Computed values

Crystal  Space group  Functional  Remark  Result
C6H18MnN4Se3Sn  P-1  HSE06  -  calculated minimum direct band gap 2.52 eV; bandgap calculated with spin–orbit coupling (SOC) 2.51 eV
monoclinic Cs₂Ag₂PuSe₄  #12  HSE06  -  calculated minimum direct band gap 0.97 eV
monoclinic C₆H₄Cl₂CuN₂  #14  HSE06  -  calculated minimum direct band gap 3.10 eV
orthorhombic BaSbO₂Cl  #63  HSE06  -  calculated minimum direct band gap 3.99 eV; bandgap calculated with spin–orbit coupling (SOC) 3.96 eV; calculated minimum direct band gap with spin-orbit coupling 3.97 eV
Na5NdW4O16  I41/a  r2SCAN  4f levels left out  calculated minimum direct band gap 5.21 eV; bandgap calculated with spin–orbit coupling (SOC) 5.14 eV; calculated minimum direct band gap with spin-orbit coupling 5.14 eV
monoclinic Cs₃OF  #11  HSE06  -  calculated minimum direct band gap 2.73 eV; bandgap calculated with spin–orbit coupling (SOC) 2.60 eV
monoclinic TmAcW₂N₆  #15  HSE06  4f levels left out  calculated minimum direct band gap 3.45 eV; bandgap calculated with spin–orbit coupling (SOC) 3.22 eV; calculated minimum direct band gap with spin-orbit coupling 3.40 eV
triclinic C₁₄H₂₈Eu₂N₄O₂₄  #2  HSE06  -  calculated minimum direct band gap 3.21 eV